Simulation summary

orthorhombic CaRh2O4 (space group Pnma)
functional: r2SCAN + spin-orbit coupling
remark: The undoped crystal's own electrons and holes change the coefficient by 10 μV/K or more up to 10¹⁹ per cm³ at 900 K, and the second set's often at heavier doping and lower temperature too. Those values, of which some even have their sign reversed, hang on the gap, and on giving electrons and holes the same relaxation time. r2SCAN usually makes a gap too narrow. HSE06 gives these bands a gap of 2.76 eV; The holes are so heavy that they may hop rather than move in bands, which the calculation assumes
Seebeck coefficient S (undoped, DOS scattering, 600 K): -1023 μV K⁻¹

MoSeS (space group P-6m2)
functional: r2SCAN + spin-orbit coupling
remark: The undoped crystal's own electrons and holes change the coefficient by 10 μV/K or more up to 10¹⁸ per cm³ at 600 K and up to 10¹⁹ at 900 K, and the second set's often at heavier doping and lower temperature too. Those values hang on the gap, and on giving electrons and holes the same relaxation time. r2SCAN usually makes a gap too narrow. HSE06 gives these bands a gap of 0.97 eV
Seebeck coefficient S (undoped, DOS scattering, 300 K): 282 μV K⁻¹
Seebeck coefficient S (undoped, DOS scattering, 600 K): -33 μV K⁻¹

triclinic C16H8Cl2Cu2N4O2 (space group P-1)
functional: r2SCAN + spin-orbit coupling
remark: The undoped crystal's own electrons and holes change the coefficient by 10 μV/K or more up to 10¹⁹ per cm³ at 300 K, up to 10²⁰ at 600 K and up to 10²¹ at 900 K, and the second set's often at heavier doping and lower temperature too. Those values hang on the gap, and on giving electrons and holes the same relaxation time. r2SCAN usually makes a gap too narrow. HSE06 gives these bands a gap of 0.80 eV; The holes are so heavy that they may hop rather than move in bands, which the calculation assumes
Seebeck coefficient S (undoped, DOS scattering, 300 K): -17 μV K⁻¹

hexagonal BaAuAs (space group P63/mmc)
functional: r2SCAN + spin-orbit coupling
remark: The undoped crystal's own electrons and holes change the coefficient by 10 μV/K or more up to 10²⁰ per cm³ at 300 K, up to 10²⁰ at 600 K and up to 10²⁰ at 900 K, and the second set's often at heavier doping and lower temperature too. Those values, of which some even have their sign reversed, hang on the overlap, and on giving electrons and holes the same relaxation time. r2SCAN can close a real gap
Seebeck coefficient S (undoped, DOS scattering, 300 K): -3 μV K⁻¹

triclinic Ge4Se3S (space group P-1)
functional: HSE06 + spin-orbit coupling
Seebeck coefficient S (undoped, DOS scattering, 600 K): -574 μV K⁻¹

YTa3N6 (space group P21/m)
functional: HSE06 + spin-orbit coupling
Seebeck coefficient S (undoped, DOS scattering, 600 K): -278 μV K⁻¹

SrIn2P2 (space group P63/mmc)
functional: r2SCAN + spin-orbit coupling
remark: The undoped crystal's own electrons and holes change the coefficient by 10 μV/K or more up to 10¹⁸ per cm³ at 900 K, and the second set's often at heavier doping and lower temperature too. Those values hang on the gap, and on giving electrons and holes the same relaxation time. r2SCAN usually makes a gap too narrow. HSE06 gives these bands a gap of 1.03 eV
Seebeck coefficient S (undoped, DOS scattering, 900 K): -16 μV K⁻¹

monoclinic BaSrPdO3 (space group C2/m)
functional: HSE06 + spin-orbit coupling
Seebeck coefficient S (undoped, DOS scattering, 900 K): -1088 μV K⁻¹

Ba2SrGa2As4 (space group C2/m)
functional: r2SCAN + spin-orbit coupling
remark: The undoped crystal's own electrons and holes change the coefficient by 10 μV/K or more up to 10¹⁸ per cm³ at 300 K, up to 10¹⁹ at 600 K and up to 10²⁰ at 900 K, and the second set's often at heavier doping and lower temperature too. Those values hang on the gap, and on giving electrons and holes the same relaxation time. r2SCAN usually makes a gap too narrow. HSE06 gives these bands a gap of 0.44 eV
Seebeck coefficient S (undoped, DOS scattering, 300 K): -218 μV K⁻¹
Seebeck coefficient S (undoped, DOS scattering, 600 K): -137 μV K⁻¹
Seebeck coefficient S (undoped, DOS scattering, 900 K): -132 μV K⁻¹

rhombohedral SrCaTeSe (space group R3m)
functional: r2SCAN + spin-orbit coupling
Seebeck coefficient S (undoped, DOS scattering, 900 K): -42 μV K⁻¹

Ba2SrCa3Te6 (space group C2/m)
functional: HSE06 + spin-orbit coupling
Seebeck coefficient S (undoped, DOS scattering, 900 K): -116 μV K⁻¹

rhombohedral CsGa7 (space group R-3m)
functional: HSE06 + spin-orbit coupling
Seebeck coefficient S (undoped, DOS scattering, 300 K): 43 μV K⁻¹